DFT results

| formula | space group | system | method | remark | result |
|---|---|---|---|---|---|
| L12 FePd3 | Pm-3m | at 5 GPa | r2SCAN+rVV10 | - | volume 14 Å³/atom |
| Cr₇Mo | #139 | -1% biaxial strain in the (001) plane | DFT (LDA) | - | density of states within about 0.2 eV of the Fermi level 0.761 states/eV per atom |
| Fr6O2IBr | P-6m2 | - | DFT (r2SCAN) | without LO-TO splitting | top optical phonon 302 cm-1 |
| Hg₂MgTe₆Zn₃ | #156 | - | DFT-PBEsol | - | elastic Debye temperature 174.0 K |